Calculated properties

## reaction Ti(N(CH3)2)3Cp(g) + [AlCl3]2(g) + 3 H2(g) → TiAl(s) + AlCp(g) + 3/2 HN(CH3)2(g) + 3/2 CH3NCH2(g) + 6 HCl(g)
optB88-vdW//rev-vdW-DF2 results
remark: this method missed its lab check, putting depositions too far uphill
reaction energy without zero-point or thermal corrections: 11.96 eV
Gibbs free energy of reaction at 200 °C and 1 bar partial pressure of each gas: 8.03 eV
Gibbs free energy of reaction at 300 °C and 1 bar partial pressure of each gas: 7.26 eV
Gibbs free energy of reaction at 400 °C and 1 bar partial pressure of each gas: 6.50 eV

## InAl3P4 (P-43m), Zr on Al's site, an ordered alloy
hybrid DFT (HSE06) results
nearest-neighbor Zr-P distance (charge state +1): 2.50 angstrom
magnitude of the Zr displacement from its lattice site for defect charge +1: 0.02 angstrom
nearest-neighbor Zr-P distance (charge state 0): 2.54 angstrom
magnitude of the Zr displacement from its lattice site for defect charge 0: 0.01 angstrom

## gallium arsenide, Si–vacancy defect pair (Si<sub>As</sub>–V<sub>As</sub>), charge 0, C1 symmetry, local vibrational mode: the 3rd highest of 3, mainly a stretch of Ga-Si
PBEsol at r²SCAN's lattice results
harmonic mode frequency ω (64-site supercell, Brillouin zone sampled at one point): 339 1/cm

## a-Al<sub>2</sub>O<sub>3</sub> (7.2 OH/nm²), surface O atom (bonded to 2 Al; 4.8 Å below the adsorbate-free surface's top heavy atom) beside the adsorbed product of the step O-H* + InMe3 → O-InMe2* + CH4, coverage 0.90 per nm²
r²SCAN ΔSCF on r²SCAN+rVV10 geometries results
remark: its lab check passed, but had no case like this; one small patch, and a learned potential made the glass; the surface is metastable, as it has a lower form; the product may have lower forms
BE(O 1s) relative to E<sub>vac</sub> of the surface prior to adsorption (single-line experimental calibration): 534.70 eV
O 1s core-level shift with respect to the substrate line: -1.33 eV
initial-state contribution to the O 1s core-level shift relative to the substrate peak: -1.24 eV
final-state contribution to the O 1s core-level shift relative to the substrate peak: -0.09 eV

## HfI4 + (CH3)2NNH2 → Hf(CH3N(CH3)NH)I3 + HI (protonolysis, gas phase)
ωB97M-V//ωB97X-D3(BJ) results
remark: this method missed its lab check on activation energies
relative enthalpy ΔH of the singlet TS in step 2 of 2 at 298 K (separated reactants as zero): -9.6 kJ/mol

## bilayer of GaSe-type Ga2SSe (Se-Ga-Ga-S from the bottom) on ZrS2 in AbC BaaB stacking, sites lettered from the bottom, anions in capitals, strained to a common lattice
rev-vdW-DF2 with spin-orbit coupling results
remark: not checked against measurements
theoretical electronic band gap: 0.53 eV

## tetragonal tantalum trialuminide (I4/mmm, tetragonal), D022 structure, under a constant hydrostatic pressure of 4 GPa, in tension along [001], other stresses relaxed, stress and strain counted from the hydrostatic state
DFT (r2SCAN) results
separation of the tantalum–aluminum neighbours most extended by the load at 0% applied tensile strain: 2.835 angstrom
separation of the tantalum–aluminum neighbours most extended by the load at 1% applied tensile strain: 2.849 angstrom
separation of the tantalum–aluminum neighbours most extended by the load at 2.5% applied tensile strain: 2.870 angstrom
separation of the tantalum–aluminum neighbours most extended by the load at 5% applied tensile strain: 2.906 angstrom
separation of the tantalum–aluminum neighbours most extended by the load at 7.5% applied tensile strain: 2.943 angstrom
separation of the tantalum–aluminum neighbours most extended by the load at 10% applied tensile strain: 2.981 angstrom

## polar o-Hf<sub>0.5</sub>Zr<sub>0.5</sub>O<sub>2</sub> with 3.12% of the cations replaced by Sr and 1.56% of the O sites left vacant as compensation, (111) film at +2% biaxial strain, one quasi-random Zr16Hf15SrO63 cell, uniform polarization reversal with the polar and spacer layers swapping roles
r²SCAN+rVV10 results
remark: another path to the same state is lower
average volume per cation in the transition-state structure: 35.90 Å3
theoretical electronic band gap (at the transition state): 4.17 eV